First-principles data

compound & system & theory & remark & 0 K thermochemical limit for the reaction [eV] \\
\hline
gas-phase dissociative electron attachment e⁻ + acac → CH3CCHC(O)CH3 + O⁻ & parent molecule: the neutral radical of the acetylacetonato ligand & ωB97M-V//ωB97X-D3(BJ) & not checked against measurements & 4.05 \\